Calculated properties

Q: What does r²SCAN-D4//ωB97X-D3(BJ) give for the exchange reaction MoO<sub>2</sub>Br<sub>2</sub>(g) + GeH<sub>4</sub>(g) → MoH(O)<sub>2</sub>Br(g) + GeH<sub>3</sub>Br(g) (remark: not checked against measurements)?
A: The reaction enthalpy ΔH<sub>r</sub> (298 K) is 72.0 kJ/mol.